Simulation summary

Experiment gives Ge (Fd-3m) a shear modulus of 55.7 GPa (isotropic average) and a Young's modulus of 130.3 GPa (298 K, quasi-isotropic). PBE+rVV10L gives simple cubic Ge (Pm-3m) an average DOS within approximately ±0.2 eV of the Fermi level of 0.481 states/eV per atom, a mean Fermi speed of 14.17 10⁵ m/s, a Hill-averaged shear modulus G$_{H}$ of 23.68 GPa, an aggregate Young's modulus Y (VRH) of 64.02 GPa, a C$_{11}$ of 155.2 GPa and a C$_{12}$ of 30.17 GPa.
MACE-MPA-0 (machine-learned potential) gives ordered Sn$_{0.4}$Ge$_{0.6}$Se (C2/m) a volume per atom of 25 Å3/atom.
Measurements on In2S3 (β, tetragonal, spinel type, I41/amd) find a smallest direct gap of 2.03 eV. HSE06 gives indium sulphide (In$_{2}$S$_{3}$) (Cc) a calculated min. direct gap of 2.661 eV.
PBE+D3(BJ) predicts that ε-indium(II) selenide has a volume per atom of 29 Å3/atom.
PBE predicts that SnWO5 (Pmc21) (+1.6% biaxial strain in the (100) plane, other dimensions held) has a calculated min. direct gap of 2.199 eV.
PBEsol predicts that Lu$_{2}$FeCoC$_{2}$ (Pmmm) (-1.2% biaxial strain in the (100) plane) has a lattice constant a of 3.554 angstrom, a b of 3.560 angstrom, a unit cell dimension c of 6.421 angstrom, a crystal density of 9.989 g/cm3, a ⟨d$_{NN}$⟩ of 1.984 angstrom and a shortest center-to-vertex distance in the Fe coordination polyhedron of 1.780 angstrom.
When HfSiO4 (hafnon (zircon structure), I41/amd) is measured, the formation enthalpy is -2050.6 kJ/mol (298 K, drop solution calorimetry). LDA gives hafnium orthosilicate (HfSiO$_{4}$) (P$\bar{3}$m1) (remark: doubtful: it includes the strain energy of another functional's geometry) a ΔE$_{f}$ of -3.2 eV per atom.
PBEsol predicts that In$_{5}$Sn (R32) (-1% biaxial strain in the (0001) plane) has a mean in-plane normal stress in the tension-positive convention of -0.515 GPa.